Within r²SCAN+rVV10, R-3m antimony(0001) on a Fd-3m LaRu2(100) substrate is found to have an ideal work of separation (W_sep) of 2.22 J m-2, a minimum interfacial distance of 2.59 angstrom and a work function of Sb minus that of LaRu2 of 0.59 eV. Within HSE06, Sn in place of Si at the interface of TiN(001) on Si(001) (1.35×10¹⁴ per cm²) (remark: an idealized interface; the same calculation in r2SCAN failed its lab check) is found to have a segregation energy relative to bulk silicon of -0.45 eV. C2/c yttrium oxyorthogermanate (20-1) on a Pm-3m lanthanum aluminate (110) substrate was studied in r²SCAN+rVV10, where its ideal work of separation (W_sep) equals 1.71 J m-2, its minimum interfacial distance equals 1.84 angstrom and its dipole-induced potential shift at the interface equals 0.18 eV. Within HSE06 with spin–orbit coupling, the Mg0.625Cd0.375Te/cadmium telluride heterojunction (substrate: CdTe(110)) is found to have a conduction-band edge of CdTe above that of Mg0.625Cd0.375Te of -0.538 eV, a valence-band edge of Mg0.625Cd0.375Te above that of CdTe of -0.400 eV, a calculated band gap of Mg0.625Cd0.375Te of 2.204 eV and a calculated band gap of CdTe of 1.266 eV. Within r²SCAN+rVV10, P63/mmc Ti3Al(0001) on P-3m1 CaZn2As2(0001) (remark: this method failed a lab check: work of separation) is found to have an ideal work of separation (W_sep) of 2.19 J m-2. Im-3m tantalum(110) on a P6_3/mmc chromium aluminum carbide (10-10) substrate was studied in r²SCAN+rVV10, where its ideal work of separation (W_sep) equals 3.51 J m-2, its minimum interfacial distance equals 2.13 angstrom and its work function of Ta minus that of Cr2AlC equals 0.47 eV. AlSn on top of amorphous zirconia was studied in r2SCAN (remark: a learned potential made the glass; this method failed a lab check: effective work function on HfO₂), where its effective work function of the metal on the dielectric equals 3.720 eV. crystalline Pd3W on top of amorphous hafnium oxide, interfacial oxygen 7 nm⁻² was studied in r²SCAN with HSE06 band edges (remark: a learned potential made the glass; doubtful), where its Schottky barrier Φ_p equals 1.866 eV. Fm-3m hafnium oxide (110) on an Im-3m tungsten(110) substrate was studied in r²SCAN+rVV10 (remark: this method missed its lab check), where its out-of-plane static dielectric constant of the film material (bulk value) equals 31.9 and its clamped-ion bulk permittivity of the film material in the film thickness direction equals 4.93. Within r²SCAN+rVV10, I4/mmm Gd2BiO2(001) on a Fm-3m zirconia(110) substrate is found to have a minimum interfacial distance of 2.03 angstrom and a dipole-induced potential shift at the interface of 2.08 eV. Within HSE06, interstitial F at the Ge/Si(111) interface (1.95×10¹⁴ per cm²) (remark: another sort of site lies lower) is found to have a relative energy of an interstitial in bulk silicon (main interface site as zero) of -0.11 eV, an energy change on moving from the main interface site to an interstitial site in the interface of -0.07 eV, an energy on the substitutional site in the first atomic layer of Ge relative to the main interface site of -0.26 eV and a relative energy of an interstitial in bulk germanium (main interface site as zero) of 0.04 eV. aluminum arsenide (001) with a Sc3Si5 overlayer was studied in r2SCAN, where its interfacial energy equals 0.36 J m-2. Within r2SCAN, CdZnTe2(001) with a Ni2Ga3 overlayer is found to have an interfacial energy of 1.14 J m-2. Pm-3m LiTl(110) on a P4/mmm PdHg(101) substrate was studied in r²SCAN+rVV10, where its ideal work of separation (W_sep) equals 1.61 J m-2, its minimum interfacial distance equals 2.55 angstrom and its work function of LiTl minus that of PdHg equals -1.09 eV. monolayer arsenene on Ag(111) was studied in r²SCAN+rVV10 with HSE06 band edges (remark: this method failed a lab check: a barrier's change between two contacts, against spectra), where its Schottky barrier Φ_n equals 0.496 eV and its Schottky barrier Φ_p equals 1.609 eV. P-3m1 PtSe2(0001) on Cmcm InPO4(010) was studied in r²SCAN+rVV10, where its minimum interfacial distance equals 2.87 angstrom and its dipole-induced potential shift at the interface equals -1.15 eV.